DFT results

Ni5Te (P-62m) / r2SCAN meta-GGA / average Bader volume of Ni 10.9 Å3 / average Bader volume of Te 16.9 Å3
CsCu2MoBr8 (C2/m) / HSE06 hybrid DFT / calculated E_gap 0.48 eV